| Crystal | Space group | Functional | Result |
|---|---|---|---|
| NiIr2Pt | Pmm2 | r2SCAN + spin-orbit coupling | MAE density 0.97 MJ/m³; MAE 0.33 meV per magnetic atom |
| Y2Co2Ag | Cmmm | r2SCAN + spin-orbit coupling | MAE density 0.11 MJ/m³; MAE 0.034 meV per magnetic atom |
| SrFeRuGe2 | I-4m2 | r2SCAN + spin-orbit coupling | MAE density 0.54 MJ/m³; MAE 0.31 meV per magnetic atom; anisotropy field Ba 4.5 T; dimensionless magnetic hardness (κ) 2.74; theoretical limit of the magnetic energy product (BH)_max 18 kJ/m³ |
| V2FeB2 | Immm | r2SCAN + spin-orbit coupling | MAE density 0.090 MJ/m³; MAE 0.026 meV per magnetic atom; anisotropy field Ba 0.46 T; dimensionless magnetic hardness (κ) 0.69; theoretical limit of the magnetic energy product (BH)_max 48 kJ/m³ |
| W2CoIr5 | Amm2 | r2SCAN + spin-orbit coupling | MAE density 2.02 MJ/m³; MAE 1.4 meV per magnetic atom |
| MnCo3 | P4/mmm | r2SCAN + spin-orbit coupling | MAE density -1.14 MJ/m³; MAE -0.083 meV per magnetic atom |
| C3H7MnNO7 | P212121 | r2SCAN + spin-orbit coupling | MAE density 0.0019 MJ/m³; MAE 0.0024 meV per magnetic atom |
| YZrCo2 | Amm2 | r2SCAN + spin-orbit coupling | MAE density 0.28 MJ/m³ |